compound	space group	case	method	remark	result
TaNbRu5Ir	Pmm2	-	AM05	-	density of states within about 0.2 eV of the Fermi level 1.024 states/eV per atom
WTe₂	-	freestanding sheet, strained +1% along both in-plane axes	HSEsol	-	ionization energy 5.1 eV
ordered K₀.₅Na₀.₅Cl	R-3m	-	HSE06@PBE	-	computed band gap 6.2 eV
3R-InAgO₂	-	-	MACE-MPA-0 (machine-learned potential)	-	elastic constant C44 16.68 GPa; Poisson's ratio (Hill average) 0.348
LuAlO₃	P3m1	-	PBEsol	-	lowest optical phonon at the zone centre (negative if imaginary) 128.0 cm⁻¹
GeS	Cmcm	-	rVV10	-	energy relative to the Pnma structure 45.92 meV/atom
WMoO₅	Fmm2	-	vdW-DF-cx+U	-	density of states within about 0.4 eV of the Fermi level 0.407 states/eV per atom
GeSSe	I212121	-	LDA	doubtful: it relaxed to a cell whose proportions differ from the given one's by over 8%	lowest optical phonon at the zone centre (negative if imaginary) 48.09 cm⁻¹